First-principles data

| Crystal | Case | Method | Remark | Result |
|---|---|---|---|---|
| cluster of 2 Mn atoms on α-cristobalite SiO2(101) terminated by 2.4 OSi(CH3)3 and 2.4 OH groups per square nanometer | lowest heaped or upright form | r2SCAN+rVV10 | may include a change of the surface itself; an atom lies within the surface | minimum Mn-Mn interatomic distance in the cluster 2.61 angstrom; shortest bond length to surface O 2.36 angstrom; cluster net charge from Bader analysis 0.29 e; total Hirshfeld spin moment of the cluster 9.7 μ_B; cluster adhesion energy referenced to the unrelaxed gas-phase cluster in its supported shape (positive means bound) 0.72 eV |
| Mn_4 on single-layer MoSe2 | lowest flat-lying form | r2SCAN+rVV10 | - | minimum Mn-Mn interatomic distance in the cluster 2.71 angstrom; shortest bond length to surface Se 2.58 angstrom; cluster net charge from Bader analysis 1.50 e; total Hirshfeld spin moment of the cluster 8.7 μ_B; cluster adhesion energy referenced to the unrelaxed gas-phase cluster in its supported shape (positive means bound) 2.86 eV |
| a 4-atom Mn cluster on Ru(0001), with a quarter layer of O in hcp hollows (2×2) | lowest flat-lying form | r2SCAN+rVV10 | the slab's magnetism may be an artefact | minimum Mn-Mn interatomic distance in the cluster 2.63 angstrom; shortest bond length to surface O 1.92 angstrom; cluster net charge from Bader analysis 2.28 e; total Hirshfeld spin moment of the cluster 0.8 μ_B; cluster adhesion energy referenced to the unrelaxed gas-phase cluster in its supported shape (positive means bound) 10.43 eV |